At the r2SCAN+D4 level, the neutral indium vacancy (V_{In}) (site 2 of 2) in indium sulphide (In2S3) in Fddd (40-atom supercell, S-rich conditions) (remark: doubtful: it includes the strain energy of another functional's geometry) shows an energy of formation of 3.54 eV.
According to PBEsol, a substitutional rhenium impurity at the manganese site (Re_{Mn}) in Au2MnMg in P4/mmm (substitution level 1/8) (remark: doubtful) has a lattice parameter a of 3.064 angstrom, a length of lattice vector c of 6.991 angstrom, an average distance from the impurity site to the 8 nearest atoms of 2.784 angstrom and a ΔV_atom/V_atom of -0.538 %.